{"formula": "ScInGaN3", "sg": "P3m1", "xc": "PBEsol", "elastic constant C13 [GPa]": 101.0, "elastic constant C33 [GPa]": 398.2, "elastic constant C44 [GPa]": 94.89, "Poisson's ratio (Hill average)": 0.278, "longitudinal speed of sound in a polycrystal [km/s]": 7.120, "transverse speed of sound in a polycrystal [km/s]": 3.948}